Simulation summary

## the gas-phase protolysis Ta(CH3O)4(NH2) + NH3 → Ta(CH3O)3(NH2)2 + CH3OH
ωB97X-D3(BJ) results
Ta-N distance (new bond in the first product): 2.01 Å
Ta-N Mayer bond order (new bond in the first product): 1.13
Hirshfeld charge on the Ta in the first product: 0.80 e
H-O distance (new bond in the second product): 0.96 Å
H-O Mayer bond order (new bond in the second product): 0.98

## first intermediate in the aqueous cleavage of the Ta-N bond of TaO(OH)2-NHTaO(OH)2 (a cluster model of the oxidised surface of a nitride of Ta) by H3PO4, 3 further explicit waters, etchant at 1 mol/L, a path on which the metal first binds the new group; at this point: with the bond whole and a new group other than water on the metal
B3LYP-D4/C-PCM results
Ta-N distance (bond to the leaving group): 2.218 Å

## product complex of the gas-phase ligand exchange Ta((CH3)3CN)(N(CH3)2)3 + SiH2I2 → Ta((CH3)3CN)(N(CH3)2)2I + SiH2IN(CH3)2, singlet spin state
ωB97X-D3(BJ) results
Ta-N distance (bond that the reaction breaks): 2.33 Å
Ta-N Mayer bond order (bond that the reaction breaks): 0.42
Si-I distance (bond that the reaction breaks): 5.12 Å
Si-I Mayer bond order (bond that the reaction breaks): 0.00
Ta-I distance (bond that the reaction forms): 2.72 Å
Ta-I Mayer bond order (bond that the reaction forms): 1.00